DFT results

| Formula | System | Theory | Remark | Separation above the conduction band edge of the valley at 0.21 of the way from Γ to Z, undoped host [eV] | Doped-minus-undoped energy of the conduction valley at 0.21 of the way from Γ to Z relative to the conduction band edge [eV] | Energy of the R-point conduction-band valley above the conduction-band minimum (undoped host) [eV] | Variation with doping of E$_c$,R − E$_{CBM}$ [eV] |
|---|---|---|---|---|---|---|---|
| InAlP$_2$:Ge (P-4m2, [Ge] = 6.8×10²⁰ cm⁻³, 6.25% of Al sites) | non-SOC calculation, ordered alloy host at its undoped r2SCAN lattice constants, periodic neutral impurity array | LAK on r²SCAN geometries | not checked against measurements | 0.137 | -0.044 | 0.323 | 0.012 |